Simulation summary

We ran r2SCAN meta-GGA on Zr3Au2In (space group P4/mmm) and found that its shortest Zr–Au distance is 2.98 angstrom and its nearest-neighbour In–In distance is 3.13 angstrom.